Simulation summary

With DD-PBE0, we obtain for F on O's site in amorphous In-Ga-Zn oxide (In:Ga:Zn = 2:1:2) (mean over sites, Fermi level at the conduction band minimum, against ½F2 and ½O2) (remark: a learned potential made the glass; not checked against measurements; some sites trap no further electrons) a defect formation energy E^f[X^q] for q = +1 of -0.62 eV. Calculations on a Si-site vacancy in CoSi (cobalt monosilicide) [#198] with RPBE + dilute-defect thermodynamics with r²SCAN vibrations (remark: the same calculation in r2SCAN missed its lab check on diffusion in compounds; the vibrations' electronic state is unsure) yield a log10 of the equilibrium defect site fraction (per lattice site) at 400 °C, on-stoichiometry of -11.1, a base-10 logarithm of the equilibrium number of defects per lattice site at 400 °C in off-stoichiometric material with 0.2 at.% excess cobalt of -8.4 and a base-10 logarithm of the equilibrium number of defects per lattice site at 400 °C in off-stoichiometric material with 0.2 at.% excess silicon of -16.7. Calculations on the gas-phase ion-pair formation e⁻ + TiHF2 → TiF2⁺ + H⁻ + e⁻ with PBE0-D3(BJ)//ωB97X-D3(BJ) (remark: not checked against measurements) yield a thermochemical threshold E_th(0 K) of 9.96 eV. With r²SCAN+rVV10, we obtain for the reaction Si-CH3 + H2 → Si-H + CH4 of one molecule with one Si-CH3 bond in organosilicate glass (SiCOH) with two methyl groups to three Si (modelled as Si27C18O45H54) (at one 1.83 Å bond picked for a low transition state, with the attacked Si bonded to 3 O and 1 C, and the leaving C to 3 H and 1 Si at angles of 110°, 111° and 113° to the bond, with the molecule beside it, before it reacts) (remark: the glass is a bond-switching model) a distance between the attacked Si and the leaving C of 1.83 Å, a distance of the molecule's attacking hydrogen atom from the attacked silicon atom of 3.64 Å, an attacking hydrogen–transferred hydrogen separation of 0.74 Å and a r(leaving C···transferred H) of 4.34 Å. Calculations on a neutral Zn atom interacting with a neutral Tc atom in vacuum (head-on approach along the lowest potential curve found, at the stated c.m. energy) with scalar-relativistic Hartree-Fock (remark: not checked against measurements) yield a r_min(E = 3000 eV) of 0.4357 Å. Calculations on an O atom (bonded to 1 In and 3 Zn; 3.15 Å from the defect) at interstitial H (charge -1; as H on metal; nearest metals Zn at 1.7 Å, Zn at 1.7 Å, Ga at 2.8 Å, Zn at 3.4 Å and Ga at 3.5 Å) in non-crystalline InGaZnO4 with DFT-r2SCAN (remark: such values missed their lab check; a learned potential made the glass; usually not the lowest form at this charge; includes a lasting rearrangement of the glass) yield a ¹⁷O quadrupolar coupling constant C_Q of -2.77 MHz and an asymmetry parameter of the nuclear quadrupole interaction of 0.61. With harmonic transition-state theory on r²SCAN+rVV10//rev-vdW-DF2, we obtain for the formation of CH3CH2CHC* and an adsorbed hydrogen atom from CH3CH2CH2C* on silicon-terminated C49-type TiSi2(021) (Miller indices for a < c < b) (remark: the same calculation in rev-vdW-DF2 missed its lab check on barriers) a log10 of the forward rate coefficient in s⁻¹ at 200 °C of 1.8, a log10 of the forward rate coefficient in s⁻¹ at 300 °C of 3.7, a log10 of the forward rate coefficient in s⁻¹ at 400 °C of 5.0 and a log10 of the reverse rate coefficient in s⁻¹ per surface site at 300 °C, for unit coverages of the reacting species of 5.2. Calculations on the reaction Hf* + 4 F* + 3 SiH4(g) → Hf vacancy + HfH3F(g) + 3 SiH3F(g) at a top Hf atom (originally bonded to 5 F and 1 O) on a-HfO2 with 6.7 F/nm² (surface unit cell of 1.19 nm²) with RPBE//r²SCAN+rVV10 (remark: r2SCAN+rVV10 missed its lab check on which materials etch; one patch of a glass that a learned potential made; the surface is metastable, as it has a lower form) yield a ΔE_rxn per atom removed (overall reaction) of 5.08 eV. With r²SCAN ΔSCF, we obtain for an O atom (of a hydroxyl; neighbours In at 2.16 Å (which has 5 O), In at 2.27 Å (6 O); H at 0.980 Å; 0.98 Å from the defect) at interstitial H (charge -1; as a hydroxyl; nearest metals In at 2.7 Å, In at 2.7 Å, In at 2.9 Å, In at 3.0 Å and Ga at 3.0 Å) in amorphous In-Ga-Zn oxide (In:Ga:Zn = 3:1:1) (remark: a learned potential made the glass; metals trap two of the electrons, and in HSE06 such forms are almost never as stable as charge +1; without the cell's charged background, about 0.2 eV higher per unit of positive charge) an O 1s XPS binding energy shift vs. the mean over O atoms in the defect-free film of 1.21 eV. With r²SCAN+rVV10 on r²SCAN geometries, we obtain for zinc interstitial in amorphous ZrO2 (q = +2 e, averaged over the simulation cells) (remark: not checked against measurements; a learned potential made the glass) a barrier for 10 Å migration out of its deepest site of 2.94 eV. With ωB97X-D3(BJ), we obtain for gaseous SiF2(OSiH3)⁺ (singlet, cation of: difluoro(siloxo)silicon) a ZPE of 1.016 eV, an ω_min (harmonic) of 25 cm^-1 and a highest harmonic frequency of 2353 cm^-1. Calculations on gallium substituting for zinc at the 180-degree domain wall on (11-20) in wurtzite ZnO (armchair inversion domain boundary, defect charge state +1, one defect per 116 Å² of wall area, wall kept planar as it moves) with PBEsol on r²SCAN+rVV10 geometries (remark: not checked against measurements) yield a barrier to domain-wall motion in the defect-free reference, same wall area of 0.956 eV. Calculations on a neutral H atom interacting with a neutral Te atom in vacuum (lowest-energy electronic solution found, vs. two non-interacting atoms) with scalar-relativistic PBE0 (remark: not checked against measurements) yield a two-body interaction energy at 1.2 Å separation of 0.871 eV, a two-body interaction energy at 1.3 Å separation of -0.985 eV and a two-body interaction energy at 1.4 Å separation of -2.074 eV. Calculations on MoO2Cl2(ads) → MoOCl2(ads) + O(ads) on Mo(110) at a H precoverage of 5.3 nm⁻² (1.12 nm² surface supercell) with harmonic transition-state theory on rev-vdW-DF2 (remark: this method missed its lab check on clean surfaces' barriers; may be too fast, as any rise to the separated fragments isn't counted) yield a log10(s_r) at 300 °C, with s_r the reactive sticking coefficient without blocking by the layer of 0.0. Calculations on Mn at the coincidence boundary between Ru (0001) and WC-prototype TaN (0001) terminated by Ta (solute in place of Ru, 1.2 Å away from the interface plane, areal density one solute per 1.01 nm², 16:13 cell matching, rotation angle 13.9°, TaN in-plane strains of 2.2% and 2.2%) with DFT-r2SCAN (remark: not checked against measurements; an idealized interface, with no sites tried inside the TaN) yield a segregation energy from substitutional solution in bulk ruthenium (negative when the solute is bound) of -0.11 eV. Calculations on interstitial H next to interstitial O in bixbyite In2O3 [Ia-3] (charge +1, C1 symmetry, local vibrational mode: the 2nd highest of 4, a bend or wag of H across its bond to O) with PBEsol at r²SCAN's lattice yield a vibrational wavenumber in the harmonic approximation using a cell with 80 sites and a single k point of 1394 cm^-1. With DFT-HSE06, we obtain for polar orthorhombic (Pca21) Hf0.5Zr0.5O2 with La on 6.25% of the cation sites and Ta on 6.25% of the cation sites (stress-free, one quasi-random Hf14Zr14La2Ta2O64 cell) (remark: not checked against measurements) an average high-frequency dielectric constant ε_∞ of 4.58. With DFT-r2SCAN, we obtain for 1/3[-12-10](10-10) slip in Re (rhenium) [#194] (biaxially stretched by 2% in the plane) (remark: not checked against measurements) a γ_us (normal relaxation only) of 1147 mJ/m², a u_max/u_slip on the γ-line, with relaxation only perpendicular to the slip plane of 0.5 and an ideal shear strength (atoms relaxed only normal to the slip plane) of 16.88 GPa. Calculations on substitutional Cu on the Ru site at the [001](110) unstable stacking fault in RuAl (ruthenium aluminide) [#221] with RPBE on r²SCAN geometries (remark: not checked against measurements; the reference site may not be converged; the straight path's top, though a path that relaxes sideways is lower) yield a segregation energy at the site closest to the fault plane (negative = bound) of 0.081 eV and a segregation energy at the lowest-energy site near the fault (negative = bound) of 0.011 eV. With HISS, we obtain for a •C≡C3 dangling-bond defect centered on a top-layer Si site near the SiO2/4H-SiC{0001} interface (model 4) (1.1 Å deep in 4H-SiC, interface 1, Si-face (0001) 4H-SiC/SiO2) (remark: one site in one model; the same calculation in HSE06 failed its lab check) an E(+1/0) − E_V in terms of the 4H-SiC valence band edge of 1.66 eV. Calculations on P bound to a monovacancy in W (tungsten) [#229] with r²SCAN+rVV10 on rescaled r²SCAN geometries (remark: not checked against measurements) yield a log₁₀ c_v for 50% P trapping at 100 °C (c_v in vacancies per host atom) of -112.2, a log₁₀ c_v for 50% P trapping at 400 °C (c_v in vacancies per host atom) of -62.7 and a log₁₀ c_v for 50% P trapping at 800 °C (c_v in vacancies per host atom) of -39.7. With DFT-PBEsol, we obtain for the step edge parallel to [011] between (100) terraces of TiN (titanium mononitride) [#225] (1 ML step without reconstruction, from vicinal (5 -1 1) (w_terrace = 7.4 Å), 2nd most stable step-edge termination at mid-range μ in PBEsol, CN_min = 3 (Ti), ΔN_N = −0.5 per period referenced to bulk and terraces) (remark: the same calculation in r2SCAN+rVV10 missed its lab check) a ledge energy per edge period with μ at the mean of its pure-element bounds of 1390 meV, a step energy per unit length at chemical potentials midway between the pure-element limits of 466.8 meV/Å, a formation energy per step period at the chemical potential of elemental titanium of 418 meV and a formation energy per step period at the chemical potential of elemental nitrogen of 2362 meV. Calculations on the (110) surface of CuAl2 [I4/mcm] (outer planes as cut: Al/Cu2/Al/Al2 at depths of 0.0/0.8/1.6/2.9 Å, axes: 6.0 × 6.0 × 4.9 Å) with RPBE//rev-vdW-DF2 (remark: not checked against measurements) yield a work function of 4.20 eV. Calculations on gaseous Ir(CO)(PF3) (name: carbonyl(trifluorophosphine)iridium) with ωB97M-V//ωB97X-D3(BJ) (remark: not checked against measurements; unsure, as CCSD(T) disagrees) yield an EA (adiabatic) of 1.92 eV and an anion vertical detachment energy of 2.76 eV. With RPBE at r²SCAN's lattice, we obtain for a Si antisite on the C site next to an O interstitial in 4H-silicon carbide (4H polytype, charge 0, C1 symmetry, local vibrational mode: the 2nd highest of 3 found about its light atoms, an asymmetric Si-Si-Si stretch, in a phonon gap) (remark: its lab check passed, but had no case like this; the structure changed as it relaxed) a harm. freq. of 685 cm^-1. With DFT-PBEsol, we obtain for rutile TiO2 with 1 N for O and 1 interstitial H in 16 formula units (lowest arrangement found, stress-free, space group Cm, the ideal rutile cell's axes a ≤ b) (remark: the same calculation in PBEsol on the r2SCAN+rVV10 structure missed its lab check; the rutile cell can't hold a distortion that may lower it) a clamped-ion permittivity ε_∞,a of 7.27, a b-axis optical permittivity of 7.33 and an optical permittivity ε_∞ along c of 8.74. With HSE06 + one-dimensional multiphonon theory, we obtain for a Pt-for-Ga substitution in monoclinic gallium(III) oxide (6-fold O-coordinated Ga site, mean distance 2.00 Å, total magnetic moment 0 μB for q = +1 and 1 μB for q = 0) (remark: other routes probably dominate; such values missed their lab check badly, and real capture can be far faster) a σ_n (direct multiphonon, 300 K, q = +1) of 4.5e-18 cm², a σ_n (direct multiphonon, 150 K, q = +1) of 3e-18 cm², a σ_n (direct multiphonon, 450 K, q = +1) of 6.9e-18 cm², a nonradiative electron capture coefficient at 300 K, direct multiphonon emission, for a center initially in charge state +1 of 1e-10 cm³/s and an apparent activation energy for thermally activated electron capture, from σ_n(T) near 300 K, capture at charge +1 of 0.03 eV. Calculations on the MoBr4 adsorbate on the mixed molybdenum/nitrogen termination of beta-Mo2N(001) with RPBE//rev-vdW-DF2 (remark: the same calculation in rev-vdW-DF2 missed its lab check on binding energies) yield a harmonic Gibbs free energy of adsorption at 10 Pa and 200 °C of -2.43 eV, a harmonic Gibbs free energy of adsorption at 10 Pa and 300 °C of -2.13 eV and a harmonic Gibbs free energy of adsorption at 10 Pa and 400 °C of -1.83 eV. Calculations on a Te substitutional next to a monovacancy in Si (silicon) (overall spin moment 2 μB when the defect charge is 0, 1 μB when it is -1) with DD-r²SCAN (remark: the spin is unsure) yield an acceptor level (-1/0) above E_v of 0.96 eV and an acceptor level (-1/0) below E_c of 0.18 eV. With CCSD(T) with measured sublimation enthalpies and rev-vdW-DF2's formation energy of the solid, we obtain for the reaction 8/3 Ti(CH3)Cl3(g) + 10/3 Al(CH3)3(g) → TiAl2(s) + 5/3 TiCl4(g) + 4/3 Al(CH3)2Cl(g) + 10 CH3(g) a 298 K reaction enthalpy of 15.41 eV. With r²SCAN+rVV10, we obtain for the reaction O-[C3H9Si]* + MoO2Cl2 → O-MoOCl2(O[C3H9Si])* at a full inhibitor layer of (diethylamino)trimethylsilane (bound by SiMe3(NEt2) + H* → SiC3H9* + C4H11N; 2.7 per nm²) on a-Al2O3 with a surface OH coverage of 7.2 per nm² (1.11 nm² surface unit cell) (remark: not checked against measurements; one patch of a glass that a learned potential made; the slab has a lower form) a transition-state level, with the zero of energy at the separated reactants of 0.81 eV, an E_TS − E_IS, with the adsorbed state as initial state (IS) of 1.41 eV and an energy of the adsorbed products relative to the separated reactants of -0.51 eV. Calculations on random vacancies on the Zr sublattice of ZrSi2 (zirconium disilicide) [#63] (defect-to-lattice-site ratio 2.9:100, corresponding to 9% of the zirconium positions) with DFT-PBEsol yield a density of 4.81 g/cm3 and a ΔV/V_0 vs. the defect-free crystal with equal site count (uncertainty ≥ 0.5 percentage points) of -1.7 %.